{"formula": "Pd₄Cu₃In₂", "sg": "C2/m", "xc": "r2SCAN meta-GGA", "perceptual lightness L*": 83, "colour parameter a*": 0.00, "b*": 9, "CIE 1976 a,b chroma": 9}
{"formula": "RhPd₂Zn₃Ga₃", "sg": "P6̄2m", "xc": "r2SCAN meta-GGA", "perceptual lightness L*": 81, "colour parameter a*": -2, "b*": 9, "CIE 1976 a,b chroma": 9}
{"formula": "ordered Ag₂Ga₂.₅Al₀.₅", "sg": "P2/m", "xc": "r2SCAN meta-GGA", "perceptual lightness L*": 91, "colour parameter a*": 1, "b*": 2, "CIE 1976 a,b chroma": 2}
{"formula": "Y₂AgGe", "sg": "Amm2", "xc": "r2SCAN meta-GGA", "perceptual lightness L*": 74, "colour parameter a*": -1, "b*": 8, "CIE 1976 a,b chroma": 8}
{"formula": "YRh₅SnP₂", "sg": "P4/mmm", "xc": "r2SCAN meta-GGA", "perceptual lightness L*": 85, "colour parameter a*": -3, "b*": 11, "CIE 1976 a,b chroma": 11}
{"formula": "La₂Ni₅Cu₅", "sg": "Pmmm", "xc": "r2SCAN meta-GGA", "perceptual lightness L*": 82, "colour parameter a*": -1, "b*": 4, "CIE 1976 a,b chroma": 4}
{"formula": "Ba₆Sn₂OS", "sg": "Fm3̄m", "xc": "r2SCAN+rVV10", "perceptual lightness L*": 71, "colour parameter a*": -4, "b*": 10, "CIE 1976 a,b chroma": 10}
{"formula": "MgCoNi", "sg": "Imma", "xc": "r2SCAN meta-GGA", "perceptual lightness L*": 84, "colour parameter a*": 0.00, "b*": 5, "CIE 1976 a,b chroma": 5}
{"formula": "BaPd₆In₆", "sg": "Immm", "xc": "r2SCAN meta-GGA", "perceptual lightness L*": 82, "colour parameter a*": -2, "b*": 4, "CIE 1976 a,b chroma": 5}
{"formula": "YMg₁₁Au", "sg": "C2/m", "xc": "r2SCAN meta-GGA", "perceptual lightness L*": 89, "colour parameter a*": 0.00, "b*": -2, "CIE 1976 a,b chroma": 2}
{"formula": "LaScRuSi₂", "sg": "I4̄m2", "xc": "r2SCAN meta-GGA", "perceptual lightness L*": 77, "colour parameter a*": 1, "b*": 3, "CIE 1976 a,b chroma": 3}
{"formula": "AgZn₅Al₂", "sg": "Pbam", "xc": "r2SCAN meta-GGA", "perceptual lightness L*": 93, "colour parameter a*": 4, "b*": 8, "CIE 1976 a,b chroma": 9}
{"formula": "Y₂AlSiC", "sg": "P2₁/m", "xc": "r2SCAN meta-GGA", "perceptual lightness L*": 72, "colour parameter a*": 0.00, "b*": 0.00, "CIE 1976 a,b chroma": 1}
{"formula": "ZrNiP₂", "sg": "Pnma", "xc": "r2SCAN meta-GGA", "perceptual lightness L*": 74, "colour parameter a*": 3, "b*": 3, "CIE 1976 a,b chroma": 4}
{"formula": "CaLaCuAl₇", "sg": "P4mm", "xc": "r2SCAN meta-GGA", "perceptual lightness L*": 83, "colour parameter a*": 0.00, "b*": 0.00, "CIE 1976 a,b chroma": 0.00}
{"formula": "In2Sn", "sg": "I4/mmm", "xc": "r2SCAN meta-GGA", "perceptual lightness L*": 95, "colour parameter a*": 0.00, "b*": 0.00, "CIE 1976 a,b chroma": 1}
{"formula": "V₅W₂Ir", "sg": "I4/mmm", "xc": "r2SCAN meta-GGA", "perceptual lightness L*": 81, "colour parameter a*": 2, "b*": 4, "CIE 1976 a,b chroma": 4}
{"formula": "Sc₂AuGa", "sg": "P4/mmm", "xc": "r2SCAN meta-GGA", "perceptual lightness L*": 77, "colour parameter a*": 1, "b*": 6, "CIE 1976 a,b chroma": 6}
{"formula": "Ca3Rh7Ga2", "sg": "R-3m", "xc": "r2SCAN meta-GGA", "perceptual lightness L*": 84, "colour parameter a*": 0.00, "b*": 3, "CIE 1976 a,b chroma": 3}
{"formula": "Ta6Nb", "sg": "R-3", "xc": "r2SCAN meta-GGA", "perceptual lightness L*": 69, "colour parameter a*": 10, "b*": -4, "CIE 1976 a,b chroma": 11}
{"formula": "Sc5AgIn4", "sg": "P4/mmm", "xc": "r2SCAN meta-GGA", "perceptual lightness L*": 75, "colour parameter a*": 0.00, "b*": -1, "CIE 1976 a,b chroma": 1}
{"formula": "MnNi₂Pd", "sg": "P4/mmm", "xc": "r2SCAN meta-GGA", "perceptual lightness L*": 81, "colour parameter a*": -4, "b*": -1, "CIE 1976 a,b chroma": 4}
{"formula": "MgTi2Pd4Zn", "sg": "R-3m", "xc": "r2SCAN meta-GGA", "perceptual lightness L*": 75, "colour parameter a*": -2, "b*": 5, "CIE 1976 a,b chroma": 6}
{"formula": "Mg₂Ag₇Al₂", "sg": "Imm2", "xc": "r2SCAN meta-GGA", "perceptual lightness L*": 87, "colour parameter a*": -1, "b*": -2, "CIE 1976 a,b chroma": 2}